With ωB97M-V/SMD//B3LYP-D4, we obtain for the Cd(OH)(H2O)2-SH CdS cluster at the second transition state of aqueous Br2 oxidation of its Cd-S bond (3 further explicit waters, etchant at 1 mol/L, multistep oxidation; at this point: Br-Br breaks and 2 H transfers) a Wiberg bond index of the Cd–S bond to the leaving group of 0.21, an intrinsic atomic orbital (IAO) charge on the Cd center of 1.53 e and a leaving-sulfur IAO charge of -0.36 e.